First-principles data

wurtzite AlN [P63mc], Ga on Al's site next to a vacancy of N, charge 0, spin 1/2, about C1 symmetry, nucleus: N with 3 Al at 1.86 to 1.87 Å and 1 Ga at 1.99 Å, 1.99 Å from the atom with the most spin
functional: HSE06
¹⁴N Fermi contact hyperfine constant: 25.3 MHz
nitrogen-14 anisotropic hyperfine parameter (A∥ − a)/2: 3.11 MHz
¹⁴N quadrupole coupling constant e²qQ/h: 0.90 MHz
electric field gradient asymmetry parameter: 0.15
net unpaired spin inside the atomic Voronoi polyhedron: 0.067 electrons
Ns↑ − Ns↓ in the atom's PAW sphere: 0.009 electrons

GaN (gallium nitride), Ga-site Re (ReGa), charge +2, spin 1, about C3v symmetry, nucleus: N with 4 Ga at 1.93 to 1.96 Å, 4.95 Å from the atom with the most spin, mean of 3 alike
functional: r2SCAN on HSE06 geometries
remark: in a test radical the isotropic part was over 25% off the all-electron value
¹⁴N Fermi contact hyperfine constant: 0.82 MHz
nitrogen-14 anisotropic hyperfine parameter (A∥ − a)/2: 0.17 MHz

BN [F-43m], Ni on B's site, charge -1, spin 1, about Cs symmetry, nucleus: N with 3 B at 1.49 to 1.51 Å and 1 Ni at 1.81 Å, 1.81 Å from the atom with the most spin
functional: HSE06
¹⁴N Fermi contact hyperfine constant: 4.38 MHz
nitrogen-14 anisotropic hyperfine parameter (A∥ − a)/2: 2.80 MHz
¹⁴N quadrupole coupling constant e²qQ/h: -1.83 MHz
electric field gradient asymmetry parameter: 0.11
net unpaired spin inside the atomic Voronoi polyhedron: 0.086 electrons
Ns↑ − Ns↓ in the atom's PAW sphere: 0.004 electrons